DFT (PBEsol) run on Ga₃AsP₂O₁₂ [#5], ε_biax = +0.8% in the (001) plane (remark: doubtful) finished: hole mass (harmonic mean over directions) = 3.704 m_e
WC run on SiO₂ [#119], ε_biax = -1.5% in the (100) plane finished: hole mass (harmonic mean over directions) = 1.880 m_e
DFT (PBEsol) run on ordered Mg₀.₄Zn₀.₆O [#160], ε_biax = -1.5% in the (11-20) plane finished: hole mass (harmonic mean over directions) = 0.751 m_e, energy relative to the unstrained cell = 3.805 meV/atom, mean in-plane stress, positive in tension = -3.214 GPa
DFT-LDA run on CaNa₂H₂Cl₂ [#123] finished: hole mass (harmonic mean over directions) = 0.972 m_e
DFT-LDA run on PbZrSr₂O₆ [#99] (remark: doubtful) finished: hole mass (harmonic mean over directions) = 1.771 m_e
DFT-LDA run on cubic perovskite CsCdBr3 [Pm-3m] (remark: doubtful) finished: hole mass (harmonic mean over directions) = 0.426 m_e
DFT (PBE) run on TaScO₄ [#36], at 5 GPa (remark: doubtful) finished: hole mass (harmonic mean over directions) = 2.614 m_e
DFT-LDA run on HgCl [I4/mmm], +1% biaxial strain in the (100) plane (remark: doubtful) finished: hole mass (harmonic mean over directions) = 0.686 m_e
AM05 run on SnGe₂SiO₈ [#71] finished: hole mass (harmonic mean over directions) = 1.385 m_e
r2SCAN meta-GGA run on orthorhombic CaTiO3 [Pnma], -1% biaxial strain in the (001) plane finished: hole mass (harmonic mean over directions) = 0.756 m_e, energy relative to the unstrained cell = 2.731 meV/atom, mean in-plane stress, positive in tension = -3.689 GPa
DFT (PBE) run on Bi₅Sb₃Te₁₂ [#6] (remark: doubtful) finished: hole mass (harmonic mean over directions) = 0.264 m_e
DFT (PBE) run on thortveitite-type Sc₂Si₂O₇ finished: hole mass (harmonic mean over directions) = 3.293 m_e
r2SCAN meta-GGA run on B1 KF, at 4 GPa (remark: doubtful) finished: hole mass (harmonic mean over directions) = 2.586 m_e
AM05 run on Cd₃Na₂Te₄ [#215] finished: hole mass (harmonic mean over directions) = 0.278 m_e, shear modulus (Hill average) = 8.19 GPa, Young's modulus (Hill average) = 22.52 GPa, elastic constant C11 = 41.22 GPa, elastic constant C12 = 24.51 GPa
DFT (PBE) run on Ti₂ZrHfS₈ [#35], ε_biax = +1% in the (001) plane (remark: doubtful: the gap is so narrow that the bands may be inverted) finished: hole mass (harmonic mean over directions) = 0.250 m_e
r2SCAN meta-GGA run on ReVS₄, 2D form, both in-plane lattice constants changed by +1% finished: hole mass (harmonic mean over directions) = 2.136 m_e, energy relative to the unstrained cell = 2.772 meV/atom, mean in-plane stress, positive in tension = 1.641 N/m